Simulation summary

According to GGA-PBEsol, ZnCdMg2Se4 in Pmm2, No. 25 has a Debye temperature from elastic constants of 225.9 K.